Calculated properties

r2SCAN on HSE06 geometries predicts that the Hf(Al)–Zn(Al) center in 2H-AlN (charge -1, spin 1/2, about Cs symmetry, nucleus: N with 3 Al at 1.87 to 1.89 Å and 1 Hf at 2.13 Å, 2.13 Å from the atom with the most spin) (remark: rough, as it's sensitive to the k-mesh; in a test radical the isotropic part was over 25% off the all-electron value) has an isotropic hyperfine parameter A_iso of ¹⁴N of 8.09 MHz and an axial part b of the ¹⁴N hyperfine interaction (A∥ = a_iso + 2b) of 1.33 MHz.